According to DFT (PBEsol), a neutral Y-on-Fe antisite in YFeIn5 (P4/mmm) (28-atom cell) has a DOS within ~0.4 eV of EF of 0.497 states/eV per atom, an electron spin polarization in an energy window around EF of -1.79 %, a total spin magnetic moment of the cell of 2.034 Bohr magnetons and a highest spin magnetic moment among all atomic sites of 1.727 Bohr magnetons.
At the DFT (r2SCAN) level, a neutral vanadium vacancy (Vac_V) (site 1 of 3) in tetragonal V₆MoFe (#123) (supercell size: 32 atoms) shows a DOS within ~0.4 eV of EF of 0.974 states/eV per atom.
At the hybrid DFT (HSE06) level, tetragonal TiTaRuAl₅ (#123) shows a DOS within ~0.4 eV of EF of 0.440 states/eV per atom.
According to N12, a Mo-for-Ta substitution (MoTa) in tetragonal TaPt₉Cu₂ (#123) (1 out of 4) has a DOS within ~0.4 eV of EF of 0.889 states/eV per atom.
At the hybrid DFT (HSE06) level, orthorhombic Ni₇AgB₄ (#71) (closely spaced impurity pair) shows a DOS within ~0.4 eV of EF of 0.352 states/eV per atom.
At the r²SCAN+rVV10 level, tetragonal BaLaO (#129) shows a DOS within ~0.4 eV of EF of 1.090 states/eV per atom.
At the DFT (r2SCAN) level, a Pb-for-Si substitution (PbSi) (next to 4 Hf and 4 Si) in C49 hafnium disilicide (25% Pb substitution) shows a DOS within ~0.4 eV of EF of 0.281 states/eV per atom.
According to hybrid DFT (HSE06), monoclinic ordered PtSe₁.₅Te₀.₅ (#10) has a DOS within ~0.4 eV of EF of 0.191 states/eV per atom.
According to MS1, D022 MoNi₃ has a DOS within ~0.4 eV of EF of 0.749 states/eV per atom.
At the MS-PBEl level, a neutral Hf-on-Y antisite defect (HfY) in tetragonal Y₂HfP₃ (#139) (supercell size: 30 atoms) shows a DOS within ~0.4 eV of EF of 0.280 states/eV per atom.
At the r²SCAN+D3(BJ)-ATM+SOC level, monoclinic La₂Cu₂Al₃Ga₃ (#5) shows a DOS within ~0.4 eV of EF of 0.274 states/eV per atom and a mixing enthalpy with respect to I4mm LaCuGa₃ and I4mm LaCuAl₃ of -36.13 meV per atom.
According to DFT (r2SCAN), a Ge-for-Mo substitution (GeMo) in Cr3Si-type Mo₃Al (1 out of 24) has a DOS within ~0.4 eV of EF of 0.481 states/eV per atom.